SrAg₂C₂O₆ (P3̄) by r2SCAN+rVV10 => m_e* (DOS) 0.67 mₑ, CB effective density of states at room temperature 1.4e+19 cm⁻³, ΔE to next CB 2.28 eV, m_h* 3.9 mₑ, m_h* (DOS) 12 mₑ, hole effective density of states (Nv) at room temperature 9.9e+20 cm⁻³